Calculated properties

Calculations on the neutral Si vacancy (V_Si) (site 5 of 6) in GeSi6C6Sn (space group Cm) (supercell of 28 atoms) with optB88-vdW yield a density of electronic states g(E) within roughly 0.4 eV on either side of the Fermi level of 0.039 states/eV per atom.
Calculations on the (001) surface of LaPdSn2 (space group Cmcm) (9.3 Å film) with r2SCAN yield an avg. NN distance rNN of 2.828 Å, a film thickness t from the outermost nuclear positions of 7.330 Å and a minimum distance between any two atoms of 2.623 Å.
With PBEsol, we obtain for CrTaHfN3 (space group C2/m) a K0 of 283 GPa.
Calculations on Cd-site Sb (Sb_Cd) (site 2 of 2) in Cd3CaO4 (space group P4/mmm) (8.33% Sb doping) with LDA yield a density of electronic states g(E) within roughly 0.4 eV on either side of the Fermi level of 0.056 states/eV per atom.
Calculations on PtNi6Ge4 (space group P3m1) with optB88-vdW yield a density of electronic states g(E) within roughly 0.4 eV on either side of the Fermi level of 0.586 states/eV per atom.
Calculations on NbZrCo4Ge4 (space group Cmmm) with HSE06 yield a calculated band gap of 0.00 eV.
Calculations on the (110) surface of LuZn2 (space group Imma) (5.5 Å film) with HSE06 (remark: doubtful: it includes the strain energy of another functional's geometry) yield a specific surface energy of 1.49 J m-2.
With PBEsol, we obtain for the neutral Si vacancy (V_Si) in Ta2SiGe (space group Pmm2) (supercell of 32 atoms) a density of electronic states g(E) within roughly 0.4 eV on either side of the Fermi level of 0.479 states/eV per atom.